{"compound": "germanium dangling bond with two Ge neighbors and one O neighbor, near the interface between Ge(001) and GeO2", "system": "0.9 Å into the Ge from interface 1, total charge 0, reaction: Ge-H → H in one of that atom's back bonds", "method": "HSE06 + transition-state theory with a kT/h prefactor", "remark": "one path at one site in one model; the bonds that change differ from those named; not checked against measurements", "log10 kf (kf in s⁻¹, ZPE-corrected) at 125 °C": -4.1, "log10 kf (kf in s⁻¹, ZPE-corrected) at 400 °C": 3.1, "base-10 logarithm of the reverse rate constant (s⁻¹) including zero-point energy at 125 °C": 5.5, "base-10 logarithm of the reverse rate constant (s⁻¹) including zero-point energy at 400 °C": 8.7}
{"compound": "amorphous Si3N4, surface groups: 4.3 NH2/nm² + 4.3 NH/nm²", "system": "reaction [C4H11N]* + MoO2Cl2 → [C4H11N]·MoO2Cl2 at a full inhibitor layer of butylamine (bound by BuNH2 → C4H11N*; 1.7 per nm²), A = 1.16 nm², P = 10 Pa", "method": "transition-state theory on optB88-vdW//r2SCAN+rVV10", "remark": "not checked against measurements; its edge-sharing tetrahedra may be unusually reactive; one patch of a glass that a learned potential made; the slab has a lower form; with estimated vibrations", "kB T² d ln k_des/dT for the gaseous product at 400 °C [eV]": 1.32, "log10 of the desorption rate constant of the gaseous product in s⁻¹ at 400 °C": 8.8}
{"compound": "non-crystalline SiCN hydrogenated to 39 at.% H (cell formula Si36N22C28H54)", "system": "reaction Si-N + HBr → Si-Br + H-N of one molecule with one Si-N bond, one site selected for a low-lying product, d(Si–N) = 1.79 Å, ∠Si–N–Si = 112° and 127° involving this bond, attacked Si with 4 N neighbors, leaving N with 3 Si", "method": "PBE0-D3(BJ) on r2SCAN+rVV10 geometries", "remark": "not checked against measurements; the glass is a bond-switching model", "E(pre-reaction complex) − E(empty glass) − E(free molecule) [eV]": -0.42}
{"compound": "niobium", "space_group": "Im-3m, no. 229", "system": "hop of a host Nb atom into an adjacent Nb vacancy, jump vector (0.5, 0.5, 0.5) in fractional coordinates, jump length 2.86 Å", "method": "GGA-PBEsol", "remark": "not checked against measurements", "energy barrier Eb [eV]": 0.60}
{"compound": "bare, unpassivated (110) NiAl", "system": "surface Ni atom (bonded to 6 Al and 4 Ni, and to Cl of the adsorbate; 0.2 Å below the adsorbate-free surface's top heavy atom; one of 2 alike) beside reacted SiHCl3 (split into Cl2HSi (on Ni) and Cl (on Al and Ni)), coverage = 1.08/nm2", "method": "RPBE ΔSCF on r2SCAN+rVV10 geometries", "remark": "its lab check passed, but had no case like this; other products may be lower", "Ni 2p3/2 binding energy (referenced to the Fermi level, calibrated to one measured line) [eV]": 852.45, "Ni 2p3/2 relative binding energy (substrate line set to zero) [eV]": -0.42}
{"compound": "the reaction CH3* → CH2* + H* on Co/Si-terminated CoSi(100)", "method": "harmonic transition-state theory on RPBE//rev-vdW-DF2", "log10 of the forward rate constant in s⁻¹ at 200 °C": 7.9, "log10 of the forward rate constant in s⁻¹ at 300 °C": 8.8, "log10 of the forward rate constant in s⁻¹ at 400 °C": 9.4, "log10 of the site-normalized backward rate constant in s⁻¹ at unit coverages, 300 °C": 12.6}
{"compound": "a Ge dangling bond (backed by three Si) with added H near the interface of SiO2 on relaxed Si0.75Ge0.25(001)", "system": "0.6 Å into the Si0.75Ge0.25 from interface 2", "method": "r²SCAN", "remark": "one site in one model; this method missed its lab check", "equilibrium Ge-H bond length, charge state 0 [Å]": 1.520, "harmonic Ge-H stretching-mode wavenumber (q = 0) [cm-1]": 2162, "anharmonic Ge-H stretch LVM frequency, charge state 0 [cm-1]": 2097, "harmonic ω(Ge-D) at charge state 0 [cm-1]": 1539, "anharmonic Ge-deuterium stretching vibrational frequency in the 0 charge state [cm-1]": 1507}
{"compound": "amorphous HfO2 on amorphous Al2O3", "system": "Hf atom (bonded to 6 O at 1.99 to 2.25 Å; 5.1 Å into the amorphous HfO2 from the interface) in a stack", "method": "HSE06 ΔSCF", "remark": "atoms' shifts narrowly missed their lab check; one small model of the interface; the frozen core made Hf's shifts 21% too large in test molecules", "EB − ⟨EB⟩ for Hf 4f (average taken inside the amorphous HfO2) [eV]": 0.22}
{"compound": "gas-phase dissociative electron attachment e⁻ + ScCl3(NHMe2) → ScCl3⁻ + HNMe2", "method": "B2GP-PLYP-D3(BJ)//ωB97X-D3(BJ)", "remark": "not checked against measurements", "0 K thermochemical limit for the reaction [eV]": 0.12}
{"compound": "reaction Ta((CH3)3CN)(N(CH3)2)3* + H* → Ta((CH3)3CN)(N(CH3)2)2* + HN(CH3)2* on Si-terminated TaSi2(10-12)", "method": "RPBE//rev-vdW-DF2", "remark": "the saddle is only one stage's, and another may be higher; DFT didn't follow the whole path", "Ea relative to separately adsorbed reactants [eV]": 1.16}
{"compound": "decomposition of chemisorbed or physisorbed ScBr2 to surface-bound ScBr and Br on Al/Sc-terminated Al3Sc(111)", "method": "rev-vdW-DF2", "breaking Sc-Br bond distance at the TS [Å]": 4.42, "modulus of the imaginary harmonic frequency of the transition structure on a rigid slab [cm-1]": 38, "total net Bader charge of the adsorbed species in the TS geometry [e]": -0.12, "zero-point vibrational energy correction to the forward reaction barrier [eV]": -0.01}
{"compound": "prereaction complex for the insertion SiH(CH3)3(g) + SiH2(g) → CH3SiH2SiH(CH3)CH3(g)", "system": "spin-zero state", "method": "r2SCAN-D4//ωB97X-D3(BJ)", "remark": "not checked against measurements", "enthalpy minus the summed enthalpies of the isolated reactants, all at 298 K [kJ/mol]": -88.3}